Task: estimate the r2SCAN+rVV10 result for one CO2 molecule in low-density amorphous SiO2 network (at one cell's bottleneck, in a ring of 12 Si and 12 O atoms, centred 2.91 Å from the nearest atom of the undisturbed glass, closest contact O to O 2.93 Å) (remark: not checked against measurements; the glass is a bond-switching model; one of the path's saddles is unconfirmed, so the barrier may be too low; the top is approximate, as no saddle converged).
Answer: E_TS − E_gas for permeation (TS: highest point of the easiest path through the glass, gas: free-gas reference state) -0.32 eV, migration barrier from the lowest-energy site to the highest saddle point on the most favorable path through the glass 0.12 eV and ZPE-corrected minus uncorrected permeation barrier 0.02 eV

Q: What does r2SCAN+rVV10 give for one triplet O2 molecule in porous organosilicate glass (SiCOH) with two methyl groups to three Si (modelled as Si27C18O45H54) (at one cell's bottleneck, centred 2.79 Å from the nearest atom of the undisturbed glass, closest contact O to H 2.81 Å) (remark: not checked against measurements; the glass is a bond-switching model; the search can miss sites where the gas takes an electron or reacts; the top is approximate, as no saddle converged)?
A: The E_TS − E_gas for permeation (TS: highest point of the easiest path through the glass, gas: free-gas reference state) is -0.14 eV, the migration barrier from the lowest-energy site to the highest saddle point on the most favorable path through the glass is 0.10 eV and the ZPE-corrected minus uncorrected permeation barrier is 0.01 eV.